Calculated properties

RhAl3 (space group Pm-3m), (111) surface, 8.9 Å film by GGA-PBEsol -> surface energy per unit area 0.86 J m-2
Rb4HCl3 (space group No. 123), (110) face, 12.9 Å slab by GGA-PBE (remark: doubtful: it includes the strain energy of another functional's geometry) -> surface energy per unit area 0.09 J m-2
ferroelectric NbLiO3 (space group No. 161), (11-20) face, 7.7 Å slab by GGA-PBEsol -> surface energy per unit area 1.21 J m-2
ordered AlAs0.75Sb0.25 (space group No. 8), (010) face, 4.1 Å slab by r²SCAN -> surface energy per unit area 0.62 J m-2
BaSe2 (space group No. 15), (010) face, 9.6 Å slab by SevenNet-0 (machine-learned potential) (remark: doubtful) -> surface energy per unit area 0.46 J m-2
TiO2-II, (100) face, 11.3 Å slab by GGA-PBE (remark: doubtful: it includes the strain energy of another functional's geometry) -> surface energy per unit area 1.23 J m-2 [measured: TiO2 (rutile, P42/mnm): mean surface energy = 2.2 J/m² (anhydrous surface)]
orthorhombic NiSi (space group No. 62), (001) face, 8.3 Å slab by MACE-MPA-0 (machine-learned potential) -> surface energy per unit area 1.88 J m-2
ordered In0.5Al0.5N (space group No. 156), (11-20) face, 8.3 Å slab by GGA-PBE -> surface energy per unit area 1.32 J m-2
YAlGe (space group Cmcm), (100) surface, 8.1 Å film by PET-OMAD-S (machine-learned potential) -> surface energy per unit area 1.27 J m-2
SnSi4C3Ge2 (space group I-4m2), (100) surface, 3.5 Å film by PET-OMat-S (machine-learned potential) -> surface energy per unit area 0.78 J m-2
MgNi (space group No. 221), (110) face, 10.6 Å slab by GGA-PBE (remark: doubtful: it includes the strain energy of another functional's geometry) -> surface energy per unit area 1.18 J m-2
Ca2PbF6 (space group No. 164), (10-10) face, 13.7 Å slab by GGA-PBEsol -> surface energy per unit area 0.59 J m-2